Compound  Space group  Case  Theory  (PF/τ)_max (300 K) [×10¹⁰ W/(m K² s)]  (PF/τ)_max (600 K) [×10¹⁰ W/(m K² s)]  (PF/τ)_max (900 K) [×10¹⁰ W/(m K² s)]
BiYO₃  R3c, No. 161  electron transport  HSE06 + spin-orbit coupling  11  24  33